formula, symmetry, method, result
Ca₃GaNa₃P₄, "P6₃mc, #186", HSE, computed least direct gap 1.50 eV; computed band gap with spin-orbit coupling 1.49 eV
CoCrO4·H2O, C2/c, r2SCAN+U, volume 10.8 Å³/atom